Computed values

radium lutetium iridium oxide (Ra2LuIrO6) (space group Fm-3m); r2SCAN meta-GGA; highest NQR line (O) 1.49 MHz
intermetallic Sc6Ni5Rh (space group Cmmm); r2SCAN meta-GGA; absorption of a small sphere in water (400 to 700 nm) 21 μm²/μm³; absorption of a small sphere in water (700 to 1350 nm) 8.6 μm²/μm³